Calculated properties

Within r2SCAN, BaCd3O4 (I-42m) is found to have a least direct gap in r2SCAN, from whose bands the model starts of 0.98 eV. Within r2SCAN, KBaSb2O6 (Fm-3m) is found to have a density of 6.17 g/cm³, an energy above competing phases of 59 meV/atom, a cohesive energy of 4.47 eV/atom and a states at Fermi level of 0.07 per eV per atom. TiGeO3 (R-3) was studied in r2SCAN+rVV10, where its volume equals 13.8 Å³/atom. CaCu2Au3 (P6/mmm) was studied in r2SCAN, where its net moment equals 0.00 μB/atom.